Calculated properties

According to r²SCAN+rVV10 with HSE06 band edges, the As2Te3(201)/WS2(0001) heterojunction has a ΔE_v (As2Te3 relative to WS2) of 0.31 eV and a ΔE_c (As2Te3 relative to WS2) of -0.53 eV.